1. SiH₂Cl₂* → SiH₂Cl* + Cl* step on Si-terminated NiSi₂(111) at a PF₃ precoverage of 1.7 nm⁻², 1.15 nm² cell: r²SCAN+rVV10//rev-vdW-DF2 (remark: not checked against measurements; an adsorbed state may be short-lived) reaction energy for separately adsorbed reactants and products -1.17 eV
2. β-Si3N4(0001) with 6.0 NH2 and 6.0 NH per nm², etch step (*N)2(*NH)SiCl + HF(g) + H2O(g) → (*N)2SiClF···*NH2 + H2O(g) (HF adding across the Si-N back bond (to *NH), with H2O as the proton's relay), 1.50 nm² cell: RPBE//r²SCAN+rVV10 (remark: not checked against measurements; other bonds change too) reaction energy ΔE_r (free reactants → free products) -0.59 eV
3. MoNBr₂_ads + H_ads → MoNBr_ads + HBr_ads on Mo₂N(001) (β phase, Mo/N-terminated): r²SCAN+rVV10//rev-vdW-DF2 (remark: this method puts whole depositions too far uphill) reaction energy for separately adsorbed reactants and products 1.85 eV
4. Ru(101̄0) with 6.5×10¹⁴ cm⁻² Cl adsorbed on the terrace, etch step *RuO2 + *Cl → RuO2Cl(g) (the Ru is an adatom, and takes Cl from the terrace), 0.92 nm² cell: r²SCAN+rVV10 (remark: not checked against measurements; r2SCAN+rVV10's magnetism here may be an artefact) surface reaction energy before product desorption 0.33 eV
5. bond scission of adsorbed CH₂N that gives CH₂* and N* on platinum (111): rev-vdW-DF2 (remark: not checked against measurements) reaction energy for separately adsorbed reactants and products 0.29 eV
6. HI* → H* + I* on CO-precovered Rh(111) (9.9 CO/nm²), 1.01 nm² cell: rev-vdW-DF2 (remark: not checked against measurements; the layer rearranges into a higher form than its reference, and a lower one may exist) reaction energy for separately adsorbed reactants and products -0.98 eV
7. decomposition Al(CH₃)ClI* → AlClI* + CH₃* on θ-CuAl₂(101) with Al/Cu termination: r²SCAN+rVV10//rev-vdW-DF2 (remark: this method puts whole depositions too far uphill) reaction energy for separately adsorbed reactants and products 0.16 eV
8. surface reaction Si₃H₈_ad → SiH₃SiH₂SiH₂_ad + H_ad on Si-terminated NbSi₂(101̄2) in the presence of 5.2 coadsorbed I per nm², 1.53 nm² cell: rev-vdW-DF2 (remark: not checked against measurements; an adsorbed state may be short-lived; the layer rearranges into a higher form than its reference, and a lower one may exist) reaction energy for separately adsorbed reactants and products -0.61 eV
9. the reaction SiI3* → SiI2* + I* on Ni-terminated δ-Ni2Si(100) (axes b < a < c) precovered with 13.4 Si per nm², 1.05 nm² cell: optB88-vdW//rev-vdW-DF2 (remark: not checked against measurements; the surface itself rearranges) reaction energy for separately adsorbed reactants and products -0.44 eV
10. bond scission of adsorbed CHCHCCHO that gives CHCHCCH* and O* on iridium (100): RPBE//rev-vdW-DF2 (remark: not checked against measurements) reaction energy for separately adsorbed reactants and products -0.04 eV
11. otherwise clean Si(001)-2×1 with rebonded SB steps, reaction CH3* + H* → CH4(g) (recombinative desorption) at the two atoms of the upper terrace's last dimer (Si-CH3 and Si-H), 4.73 nm² cell: r²SCAN+rVV10 (remark: not checked against measurements; other bonds change too; the steps were kept buckled, though a level form with spins is lower in some methods) reaction energy ΔE_r to the isolated products 1.76 eV, energy of desorption of the gaseous product 0.07 eV
12. CHCHCHCCH + O → CHCCHCHC + OH reaction with all species adsorbed on Cu(111): r²SCAN+rVV10//rev-vdW-DF2 (remark: not checked against measurements) reaction energy for separately adsorbed reactants and products -0.10 eV
13. CHOH* → COH* + H* on D0₂₃-ZrAl₃(110), Al-terminated: rev-vdW-DF2 (remark: not checked against measurements) reaction energy for separately adsorbed reactants and products 0.43 eV
14. dissociation of adsorbed CHCHCCC into adsorbed CHCHC and C2 on Al/Cu-terminated η2-CuAl(001) (axis setting b < c < a): optB88-vdW//rev-vdW-DF2 (remark: not checked against measurements) reaction energy for separately adsorbed reactants and products 0.93 eV
15. SiI₃OC(CH₃)(CHC(CH₃)(O))* → acac* + SiI₃* on Co/Si-terminated CoSi₂(110), acac: acetylacetonate: r²SCAN+rVV10//rev-vdW-DF2 (remark: not checked against measurements; a lower, chelated state may have been missed) reaction energy for separately adsorbed reactants and products -1.03 eV
16. the reaction Hf(CH3O)(MeCp)2(CH3)* + H* → Hf(CH3O)(MeCp)2* + CH4* on Hf/N-terminated HfN(100): rev-vdW-DF2 (remark: this method puts whole depositions too far uphill) reaction energy for separately adsorbed reactants and products 0.02 eV
17. the reaction Ni(CH2CHCH2)(Cp)* → Ni(Cp)* + CH2CHCH2* on Ni/Si-terminated NiSi(010) (axes b < a < c): rev-vdW-DF2 (remark: this method puts whole depositions too far uphill) reaction energy for separately adsorbed reactants and products -1.55 eV
18. F-doped silicon oxide (SiOF) with 7 at.% F (amorphous Si₃₆F₈O₆₈ model), reaction Si-O + H2S → Si-SH + H-O of one molecule with one Si-O bond, mean over 3 typical bonds: rev-vdW-DF2 on r²SCAN+rVV10 geometries (remark: the same calculation in r2SCAN+rVV10 missed its lab check on reaction energies; the glass is a bond-switching model; at some sites the attacked bond doesn't fully break) product-state energy with the free molecule plus empty glass as the zero of energy (negative = more stable) 1.16 eV
19. bare (101̄0)-oriented GaN substrate, etch step (*N)2(*NH)GaF → the surface without it + GaF(g) (GaF leaving; once the site has reacted with 1 HF), 0.99 nm² cell: rev-vdW-DF2//r²SCAN+rVV10 (remark: not checked against measurements; it's only for a move to another site) ΔE to the adsorbed products, before desorption 3.26 eV
20. Ge(110), with one F on each top Ge atom, etch step (*Ge)(*GeF)2GeF + F(g) → (*GeF)2GeF2 + *Ge• (F• breaking the Ge-Ge back bond), 1.36 nm² cell: HSE06-D3(BJ)//r²SCAN+rVV10 with a ωB97M-V cluster correction (remark: not checked against measurements) ΔE from the separated reactants to the product -2.86 eV
21. α-cristobalite SiO2(101) with 4.9 single silanols per nm², reaction O-Ni(C5H5)* + H2S → O-Ni(SH)* + CpH (co-reactant's ligand exchange; following O-H* + NiCp2 → O-Ni(C5H5)* + CpH; the grafted Ni is bonded to one O of the surface), 1.63 nm² cell: HSE06-D3(BJ)//r²SCAN+rVV10 (remark: not checked against measurements) net reaction energy including product desorption, from separated reactants to separated products 0.44 eV, energy of reaction from isolated reactants to isolated products, at the best site identified 0.27 eV, energy change from separated reactants to products still adsorbed on the surface -0.20 eV, energy of desorption of the gaseous product 0.65 eV
22. decomposition of adsorbed SiIN(CH₃)₂ to adsorbed N(CH₃)₂ and adsorbed SiI on Si/Ti-terminated Ti₅Si₃(0001): optB88-vdW//rev-vdW-DF2 (remark: not checked against measurements; the program warned about an electronic state) reaction energy for separately adsorbed reactants and products 0.22 eV
23. amorphous phase of MgAl₂O₄, reaction Mg-O + HF → Mg-F + H-O of one molecule with one Mg-O bond, at one 2.12 Å bond picked for a low product, with the attacked Mg bonded to 5 O, and the leaving O to 1 Al and 3 Mg at angles of 83°, 88° and 128° to the bond: r²SCAN on r²SCAN+rVV10 geometries (remark: the same calculation in r2SCAN+rVV10 missed its lab check on reaction energies; a learned potential made the glass; other bonds change too; the search is unsure in glasses with a metal; the molecule falls apart with no barrier; the attacked bond doesn't fully break; includes a lasting rearrangement of the glass) product-state energy with the free molecule plus empty glass as the zero of energy (negative = more stable) -1.73 eV
24. unmodified (001) face of monoclinic-phase WO₃, etch step *OH + *OH → *O + H2O(g) (H2O forming from OH and a neighbouring OH; once the site has reacted with 2 HCl), 1.08 nm² cell: HSE06-D3(BJ)//r²SCAN+rVV10 (remark: not checked against measurements; other bonds change too; the initial surface may have a lower form) E_rxn to the separated products, best site found 0.31 eV
25. clean GaAs (110), reaction Ga(CH3)3(g) → Ga(CH3)2* + CH3* (dissociative adsorption; Ga(CH3)2 goes to the N atom and CH3 to the Ga atom) at two bonded surface atoms (bare Ga and bare N), 1.35 nm² cell: HSE06-D3(BJ)//r²SCAN+rVV10 (remark: not checked against measurements) ΔE_rxn from the separated reactants to the product -2.00 eV
26. surface decomposition of AlF₃* to AlF₂* + F* on the Al termination of NiAl(100): RPBE//rev-vdW-DF2 (remark: this method puts whole depositions too far uphill) reaction energy for separately adsorbed reactants and products -0.01 eV
27. borophosphosilicate glass with three B and two P to 14 Si (modelled as Si28B6P4O75), reaction P-O + HCl → P-Cl + H-O of one molecule with one P-O bond, at one 1.57 Å bond picked for a low transition state, with the attacked P bonded to 4 O, and the leaving O to 1 P and 1 Si at an angle of 151° to the bond: rev-vdW-DF2 on r²SCAN+rVV10 geometries (remark: the same calculation in r2SCAN+rVV10 missed its lab check on reaction energies; the glass is a bond-switching model) product-state energy with the free molecule plus empty glass as the zero of energy (negative = more stable) -0.10 eV
28. reaction MoBr* → Mo* + Br* on Si-terminated Mo₃Si(110) precovered with 14.8 Si per nm², 1.35 nm² cell: RPBE//rev-vdW-DF2 (remark: this method puts whole depositions too far uphill; the surface itself rearranges; the layer has a lower arrangement that the search missed) reaction energy for separately adsorbed reactants and products 0.63 eV
29. dissociation of adsorbed CH₂CHCH₂ into adsorbed CH₂CHCH and H on the N/Ti-terminated TiN(100) surface: rev-vdW-DF2 (remark: not checked against measurements) reaction energy for separately adsorbed reactants and products 1.73 eV
30. amorphous phase of TeO₂, reaction Te-O + HF → Te-F + H-O of one molecule with one Te-O bond, at one 1.91 Å bond picked as typical, with the attacked Te bonded to 3 O, and the leaving O to 2 Te at an angle of 131° to the bond: r²SCAN+rVV10 (remark: this method missed its lab check on reaction energies; a learned potential made the glass; the molecule splits at another bond first; the attacked bond doesn't fully break) product-state energy with the free molecule plus empty glass as the zero of energy (negative = more stable) -0.25 eV
31. otherwise bare Si(001)-2×1 with one Ge atom in the nearest like top site that isn't bonded to the site, reaction SiH2Cl* → SiHCl* + H* (decomposition of an adsorbed fragment; the group's H moves to a surface Si atom that is three or more bonds from its site, and its Si atom bonds to a surface Ge atom that is two bonds from its site) at the two atoms of one dimer (Si-SiH2Cl and Si-Cl), 2.36 nm² cell: HSE06-D3(BJ)//r²SCAN+rVV10 (remark: not checked against measurements; a bare dimer is flat rather than buckled in some state; the reference surface relaxed to a lower form) reaction energy ΔE -0.23 eV, ΔE_r to the product at the lowest-energy site found -0.80 eV
32. monoclinic HfO₂(1̄11) with hydroxyl coverages of 2.3 OH/nm² (terminal) and 2.3 OH/nm² (bridging), reaction O-H* + Cu(hfac)2 → O-Cu(hfac)* + Hhfac (first ligand exchange), 1.31 nm² cell: r²SCAN+rVV10 (remark: not checked against measurements) net reaction energy including product desorption, from separated reactants to separated products -0.30 eV, energy of reaction from isolated reactants to isolated products, at the best site identified -0.46 eV, energy change from separated reactants to products still adsorbed on the surface -1.60 eV, energy of desorption of the gaseous product 1.30 eV